DFT results

Crystal; Case; Functional; Remark; Normal translational energy En of Cl at time 74.79 fs [eV]; Normal translational energy En of Cl at time 89.89 fs [eV]
initially bare amorphous HfO2, then modified (O replaced by 2 Cl: 0.8 per nm²); recoil ejection of Cl from the surface, kick along the outward normal to the Cl atom, which has 2 Cl-Hf bonds to the surface and lies 0.44 Å below the highest atom, 1.19 nm² cell at 0 K, one trajectory after a recoil of 7.342 eV; r2SCAN molecular dynamics; "the fragment may still share charge with the slab where its flight was stopped; a learned potential made the glass"; 2.23; 1.98